{"compound": "rutile SnO2", "system": "N_O–Sb_Sn pair, lowest-energy configuration for each charge state", "method": "DD-r²SCAN", "remark": "the supercell may bias an open shell's anisotropy; not checked against measurements", "lowest principal value of the elastic dipole (positive if it expands the crystal) (charge +1, Fermi level at the valence band top) [eV]": -4.2, "middle principal value of the elastic dipole (positive if it expands the crystal) (charge +1, Fermi level at the valence band top) [eV]": 0.1, "highest principal value of the elastic dipole (positive if it expands the crystal) (charge +1, Fermi level at the valence band top) [eV]": 3.8}
{"compound": "gas-phase dissociative ionization e⁻ + Mg(SiMe3)Cl → Mg(SiMe3) + Cl⁺ + 2 e⁻", "method": "B2GP-PLYP-D3(BJ)//ωB97X-D3(BJ)", "remark": "not checked against measurements", "thermochemical threshold energy at 0 K [eV]": 17.71}
{"compound": "amorphous In-Zn oxide (In:Zn = 1:3)", "system": "Zn atom (bonded to 4 O; 3.17 Å from the defect) at an O vacancy holding one H (charge +1; as H on metal; the missing O was bonded to 1 In and 3 Zn; nearest metals Zn at 1.7 Å, Zn at 2.2 Å, In at 2.2 Å, Zn at 2.5 Å and Zn at 3.2 Å)", "method": "r²SCAN", "remark": "not checked against measurements; a learned potential made the glass; without the cell's charged background, about 0.2 eV higher per unit of positive charge; with the core hole its sign may differ", "initial-state Zn 1s binding-energy shift (relative to its element's mean in the defect-free film) [eV]": -0.17, "initial-state Zn 1s binding-energy shift (relative to the same atom without the defect) [eV]": -0.11}
{"compound": "rearranged form of amorphous SiO2 with F", "system": "one impact of a neutral 15 eV Ar atom, incident along the normal, on a line that passes 0.56 Å from F 1.4 Å below the top and 0.92 Å from Si 2.3 Å below the top, slab at 0 K", "method": "RPBE on r²SCAN geometries", "remark": "not checked against measurements; one trajectory, not a mean; a learned potential made the glass", "lasting energy change (of the relaxed slab and whatever left it, at rest, over the untouched slab and the free projectile) [eV]": 0.88}
{"compound": "bare Mo(110)", "system": "band of the C-H stretch of CH2 bonded to two Mo and O (the higher in wavenumber of 2 such; one mode per cell) at the reacting site after the step OMe* → H2C=O* + H* (earlier: OMe is adsorbed alone), 1.1 nm² cell", "method": "rev-vdW-DF2", "remark": "such values missed their lab check in r2SCAN+rVV10; the product may have lower forms", "harmonic wavenumber [cm-1]": 2938}
{"compound": "interstitial H near SiO2-covered polar faces of Al0.25Ga0.75N", "system": "3.4 Å into the Al0.25Ga0.75N from interface 1, the metal face, (0001), of Al0.25Ga0.75N against SiO2, bonded to 1 N at charge +1, bonded to 2 Al + 1 Ga at charge -1", "method": "TASK", "remark": "one site in one model; a metastable level in HSE06; the H stays a proton, with its electrons on the stack's own atoms; its depth differs with its charge; the same calculation in HSE06 missed its lab check", "transition level above valence band of Al0.25Ga0.75N (+1/0) [eV]": 3.23, "transition level above valence band of Al0.25Ga0.75N (0/-1) [eV]": 1.47}
{"compound": "amorphous In-Ga oxide (In:Ga = 1:1)", "system": "O atom (bonded to 2 In and 1 Ga; 3.31 Å from the defect) at an O vacancy (charge 0; the missing O was bonded to 1 In and 2 Ga; nearest metals Ga at 1.4 Å, In at 1.9 Å, Ga at 2.2 Å, In at 3.6 Å and Ga at 3.7 Å)", "method": "r²SCAN", "remark": "not checked against measurements; a learned potential made the glass; with the core hole its sign may differ", "initial-state O 1s binding-energy shift (relative to its element's mean in the defect-free film) [eV]": 0.09, "initial-state O 1s binding-energy shift (relative to the same atom without the defect) [eV]": -0.04}
{"compound": "reaction Ni(dmap)2* → Ni(dmap)* + dmap* on Ni/Si-terminated NiSi(111) precovered with 2.6 Si per nm²", "system": "1.54 nm² cell, dmap: 1-dimethylamino-2-propoxide", "method": "optB88-vdW//rev-vdW-DF2", "remark": "the same calculation in rev-vdW-DF2 missed its lab check on clean surfaces' barriers; the path may rise further; only an estimate, as no saddle converged", "activation barrier from the adsorbed reactant [eV]": 0.16, "energy of the transition state relative to the gas-phase reactant [eV]": -1.88}